hydroxyl-covered α-Al2O3(0001) surface bearing 15.3 bridging OH groups nm⁻², reaction O-H* + O-SiH(NMe2)2* → (O)2SiH(NMe2)* + HNMe2 (later ligand exchange; following O-H* + SiH(NMe2)3 → O-SiH(NMe2)2* + HNMe2; the grafted Si is bonded to one O of the surface), 1.37 nm² supercell | r²SCAN+rVV10 (remark: this method missed its lab check on barriers; a higher saddle may lie on the way; a lower path may exist; other bonds change too; the by-product is still bonded) | reverse barrier (from the adsorbed products) 0.68 eV
a-GaZnO (Ga:Zn = 2:1), Zn atom (bonded to 3 O; 3.65 Å from the defect) at an O vacancy (charge +2; the missing O was bonded to 2 Ga and 1 Zn; nearest metals Zn at 1.8 Å, Ga at 2.1 Å, Ga at 2.6 Å, Zn at 3.0 Å and Ga at 3.3 Å) | r2SCAN meta-GGA (remark: such values missed their lab check; a learned potential made the glass) | quadrupole coupling C_Q of ⁶⁷Zn 48.4 MHz | field-gradient asymmetry η 0.22
(101) surface of α-cristobalite SiO2 with 4.9 Q³ silanols/nm², band of the twist of CH2 bonded to C and O (the higher in wavenumber of 2 such; one mode per cell) at the reacting site after the step O-HfCl3* + glycol → O-HfCl2(OCH2CH2OH)* + HCl (earlier: HfCl4 binds at O-H and loses Cl as HCl), 1.6 nm² surface cell | r²SCAN+rVV10 (remark: the product may have lower forms) | share of the named motion in the band 78 %
a-GaZnO (Ga:Zn = 1:2), O atom (bonded to 2 Ga and 2 Zn; 3.74 Å from the defect) at an O vacancy with one H 4.0 Å away (charge -1; as H on metal; the missing O was bonded to 1 Ga and 2 Zn; the metals nearest to the vacant site are Zn at 1.4 Å, Zn at 1.7 Å, Ga at 2.1 Å, Ga at 3.1 Å and Zn at 3.2 Å) | r2SCAN meta-GGA (remark: such values missed their lab check; a learned potential made the glass; metals trap two of the electrons, and in HSE06 such forms are almost never as stable as charge +1) | quadrupole coupling C_Q of ¹⁷O -3.83 MHz | field-gradient asymmetry η 0.78
interstitial O at the interface between SiO2 and Si0.5Ge0.5(001) strained to the Si lattice, 0.9 Å from interface 2 toward the Si0.5Ge0.5 bulk, bonded to 1 Ge and 1 Si when q = 0, to 2 Si when q = -2 | r2SCAN meta-GGA (remark: one site in one model; its rebonding leaves an atom further out short of a bond; its depth differs with its charge; the same calculation in HSE06 missed its lab check) | effective correlation energy U (charge -1) -0.61 eV
orthorhombic Ta3N5, Ir-on-Ta substitution, 8f site, 6-fold N coordination, ⟨d⟩ = 2.09 Å | DD-RSH-CAM (remark: a charge may not be stable) | highest stable charge 6 e
transition state in the aqueous oxidation of the Ge-Ge bond of GeH2(GeH3)-GeH3 (a cluster model of germanium) by H2O2, 2 further explicit waters, etchant at 1 mol/L, one-step oxidation; at this point: 2 Ge-O bonds form, Ge-Ge breaks and O-O breaks | B3LYP-D4/C-PCM | Ge-Ge distance (bond to the leaving group) 2.531 Å | magnitude of the imaginary frequency 461 cm-1 | Ge-O distance (forming bond) 2.343 Å | angle between the forming bond and the bond to the leaving group 58 degrees
gas-phase dissociative electron attachment e⁻ + S(OH)(OtBu) → S(OH) + OtBu⁻ | ωB97M-V//ωB97X-D3(BJ) (remark: not checked against measurements) | thermochemical threshold energy at 0 K 1.05 eV